Simulation summary

Within r²SCAN + SOC, PtFe3Hf2 (P6_3/mmc) is found to have an orbital magnetic moment of hafnium with spins along c of -0.012 Bohr magnetons and an orbital magnetic moment of hafnium with spins along the a axis of -0.018 Bohr magnetons.

NbN on ZnO(10-10) was studied in r²SCAN, where its energy per unit interface area equals 0.46 J m-2.

CuIr5Mg2B2 (P4/mbm) was studied in r²SCAN, where its asymmetry parameter η of the Mg EFG tensor equals 0.01.

V2SnO6 (P-31m) was studied in HSE, where its theoretical Eg equals 1.93 eV.